Computed values

DFT-r2SCAN run on Cd5HgS6 (P3m1, trigonal), +3.38% shear strain between [0001] and [11-20] finished: mean nearest-neighbor separation = 2.548 angstrom, shortest S–X distance (X in the first shell) = 2.544 angstrom, maximum first-shell S–neighbour separation r_max = 2.573 angstrom